Calculations on FMnPSr [#129] with r2SCAN + spin-orbit coupling yield a MAE/V of 0.28 MJ/m³.
Calculations on Fe₃MnV₄ [#123] with r2SCAN + spin-orbit coupling yield a MAE/V of -0.14 MJ/m³ and a magneto-crystalline anisotropy energy E_MCA of -0.011 meV per magnetic atom.
Calculations on CoGa₄Pd₂Y [#166] with r2SCAN + spin-orbit coupling yield a MAE/V of 0.016 MJ/m³ and a magneto-crystalline anisotropy energy E_MCA of 0.013 meV per magnetic atom.
Calculations on FePt₃Ti [#15] with r2SCAN + spin-orbit coupling yield a MAE/V of 0.83 MJ/m³, a magneto-crystalline anisotropy energy E_MCA of 0.38 meV per magnetic atom, an anisotropy field B_a of 3.9 T, a magnetic hardness parameter κ of 1.93 and an upper limit of the energy product of 55 kJ/m³.
Calculations on CrNi₂Pt [#119] with r2SCAN + spin-orbit coupling yield a MAE/V of -5.52 MJ/m³, a magneto-crystalline anisotropy energy E_MCA of -1.7 meV per magnetic atom and a μ₀M_spin of 0.09 T.
Calculations on AsNV₂ [#194] with r2SCAN + spin-orbit coupling yield a MAE/V of -0.53 MJ/m³ and a magneto-crystalline anisotropy energy E_MCA of -0.079 meV per magnetic atom.
With r2SCAN + spin-orbit coupling, we obtain for F₆MoTl₂ [#164] a MAE/V of -3.16 MJ/m³ and a magneto-crystalline anisotropy energy E_MCA of -3.0 meV per magnetic atom.
With r2SCAN + spin-orbit coupling, we obtain for FePd₄Zn₃ [#123] a MAE/V of -0.41 MJ/m³ and a magneto-crystalline anisotropy energy E_MCA of -0.29 meV per magnetic atom.
With r2SCAN + spin-orbit coupling, we obtain for SrNi2Rh3 [P6/mmm] a MAE/V of -0.034 MJ/m³ and a magneto-crystalline anisotropy energy E_MCA of -0.010 meV per magnetic atom.
Calculations on CsGd(SO4)2 [P-3] with r2SCAN + spin-orbit coupling yield a MAE/V of -0.045 MJ/m³ and a magneto-crystalline anisotropy energy E_MCA of -0.061 meV per magnetic atom.
With r2SCAN + spin-orbit coupling, we obtain for Mn₂O₇Sr₄ [#14] a MAE/V of 0.13 MJ/m³ and a magneto-crystalline anisotropy energy E_MCA of 0.072 meV per magnetic atom.
Calculations on Fe₁₀ScZr [#47] with r2SCAN + spin-orbit coupling yield a MAE/V of 0.017 MJ/m³ and a magneto-crystalline anisotropy energy E_MCA of 0.0017 meV per magnetic atom.
Calculations on Fe2MnAl [P4/mmm] with r2SCAN + spin-orbit coupling yield a MAE/V of -0.47 MJ/m³ and a magneto-crystalline anisotropy energy E_MCA of -0.049 meV per magnetic atom.
With r2SCAN + spin-orbit coupling, we obtain for Co₃Cr₂Ir₃ [#6] a MAE/V of 2.32 MJ/m³ and a magneto-crystalline anisotropy energy E_MCA of 0.30 meV per magnetic atom.
Calculations on FeRuSi₂ [#123] with r2SCAN + spin-orbit coupling yield a MAE/V of -0.075 MJ/m³ and a magneto-crystalline anisotropy energy E_MCA of -0.021 meV per magnetic atom.
Calculations on Co5In [Cmmm] with r2SCAN + spin-orbit coupling yield a MAE/V of 0.50 MJ/m³, a magneto-crystalline anisotropy energy E_MCA of 0.047 meV per magnetic atom, an anisotropy field B_a of 0.86 T, a magnetic hardness parameter κ of 0.55 and an upper limit of the energy product of 416 kJ/m³.
Calculations on Co₄NiPt [#47] with r2SCAN + spin-orbit coupling yield a MAE/V of 3.60 MJ/m³, a magneto-crystalline anisotropy energy E_MCA of 0.31 meV per magnetic atom, an anisotropy field B_a of 6.2 T, a magnetic hardness parameter κ of 1.45 and an upper limit of the energy product of 431 kJ/m³.
With r2SCAN + spin-orbit coupling, we obtain for Hf2MnFe [P4/mmm] a MAE/V of -4.96 MJ/m³ and a magneto-crystalline anisotropy energy E_MCA of -1.0 meV per magnetic atom.
With r2SCAN + spin-orbit coupling, we obtain for MgMnB4 [Cmmm] a MAE/V of 0.010 MJ/m³ and a magneto-crystalline anisotropy energy E_MCA of 0.0034 meV per magnetic atom.
Calculations on CrMn₃Rh₁₂ [#123] with r2SCAN + spin-orbit coupling yield a MAE/V of 0.62 MJ/m³ and a magneto-crystalline anisotropy energy E_MCA of 0.21 meV per magnetic atom.
With r2SCAN + spin-orbit coupling, we obtain for CoIrNiV [#47] a MAE/V of 2.80 MJ/m³.
With r2SCAN + spin-orbit coupling, we obtain for Ti2FeRh [P4/mmm] a MAE/V of -0.15 MJ/m³ and a magneto-crystalline anisotropy energy E_MCA of -0.051 meV per magnetic atom.
With r2SCAN + spin-orbit coupling, we obtain for Cl₅Fr₂V [#123] a MAE/V of -0.044 MJ/m³ and a magneto-crystalline anisotropy energy E_MCA of -0.075 meV per magnetic atom.
Calculations on Fe₂Ge₂Mn₂TaV [#115] with r2SCAN + spin-orbit coupling yield a MAE/V of 0.061 MJ/m³ and a magneto-crystalline anisotropy energy E_MCA of 0.0084 meV per magnetic atom.